## O dangling bond (backed by one Si) with added F near the interface of SiO2 on Si(001) (model 2), z = 3.8 Å into amorphous SiO2, with z = 0 at interface 2
DFT-HSE06 results
remark: one site in one model; the site was built around H, so may be tight; a lower structure may be missing; a nearby site is lower; a lower state of another sort isn't counted; not checked against measurements
fluorine binding energy (positive when bound, relative to the free atom) for a charge-conserving reaction at q = 0: 1.79 eV

## N on O's site with added F near the interface of amorphous SiO2 on amorphous InGaZnO4 (model 2), 3.5 Å into the amorphous InGaZnO4 from interface 1
DFT-r2SCAN results
remark: one site in one model; its depth differs with its charge; not checked against measurements
fluorine binding energy (positive when bound, relative to the free atom) for a charge-conserving reaction at q = -1: 2.77 eV
dissociation energy for release of a free F atom, EF = E_CBM of a-InGaZnO4: 3.73 eV

## V_O + F near the interface of m-HfO2(001) on amorphous SiO2, z = 0.8 Å into m-HfO2, with z = 0 at interface 2
DFT-HSE06 results
remark: one site in one model; includes a wider rearrangement of the stack; not checked against measurements
fluorine binding energy (positive when bound, relative to the free atom) for a charge-conserving reaction at q = -1: 6.39 eV
binding energy (positive if bound) relative to a free F atom (Fermi level at the CBM of monoclinic HfO2): 6.39 eV

## HfO2/SiO2 on Si(110), Si dangling bond (backed by three Si, a centre of the Pb family) with added F near the interface, 0.9 Å into the Si from interface 1, the upper (110) face of Si against SiO2
DFT-r2SCAN results
remark: one site in one model; the site was built around H, so may be tight; a lower structure may be missing; not checked against measurements
fluorine binding energy (positive when bound, relative to the free atom) for a charge-conserving reaction at q = 0: 5.10 eV
dissociation energy to release a free F atom with the Fermi level at the VBM of Si (positive if bound): 5.02 eV
Eb vs. free F atom (EF at Si midgap, positive if bound): 5.10 eV
fluorine binding energy referenced to the free atom for a Fermi level at the silicon conduction band edge (positive when bound): 5.10 eV